{"compound": "transition state for conversion of TiBr4 and HCl into TiBr3Cl and HBr by homogeneous vapor-phase protonolysis", "system": "S = 0 pathway", "method": "ωB97X-D3(BJ)", "H-Br distance (forming bond) [Å]": 1.68, "H-Br Mayer bond order (forming bond)": 0.46}
{"compound": "Ge-site-doped SiGe (F-43m) with 7.3×10²⁰ Sb atoms per cm³ (3.12% of that sublattice)", "system": "ordered alloy, periodic dopants in charge state q = 0, undoped lattice parameters from r2SCAN, w/o SOC", "method": "DFT-r2SCAN", "remark": "not checked against measurements", "Fermi level above the conduction band edge [eV]": 0.228}
{"compound": "the reaction Ru(EtCp)(dmpd)(g) + 14 (CH3)2NNH2(g) → Ru(s) + 14 CH3NCH2(g) + 14 HCN(g) + 24 H2(g)", "system": "dmpd: 2,4-dimethylpentadienyl", "method": "rev-vdW-DF2", "remark": "this method missed its lab check, putting depositions too far uphill", "electronic reaction energy [eV]": 26.83, "reaction free energy with each gas at 1 bar (200 °C) [eV]": -5.84, "reaction free energy with each gas at 1 bar (300 °C) [eV]": -11.20, "reaction free energy with each gas at 1 bar (400 °C) [eV]": -16.63}
{"compound": "intermediate complex in the ligand exchange AlCl3 + Al(C2H5)3 → Al(C2H5)Cl2 + Al(C2H5)2Cl in the gas phase", "system": "singlet, with both the reactant and the product bonds", "method": "PBE0-D3(BJ)//ωB97X-D3(BJ)", "remark": "not checked against measurements", "enthalpy at 298 K relative to the separated reactants [kJ/mol]": -131.4}